Computed values

HSE run on C₁₄H₁₉IN₂ (#2) finished: calculated electronic band gap = 4.62 eV
HSE run on F₇Fr₃Ni₂ (#139) finished: calculated electronic band gap = 5.90 eV